Calculated properties

| Crystal | System | Functional | Remark | C_Q (e²qQ/h) of ⁶⁷Zn [MHz] | ηQ |
|---|---|---|---|---|---|
| amorphous InGaZnO4 of low density (5.53 g/cm³) | Zn atom (bonded to 4 O at 1.91 to 2.20 Å), defect-free, quenched sample 4 | r2SCAN meta-GGA | such values missed their lab check; a learned potential made the glass | -38.2 | 0.88 |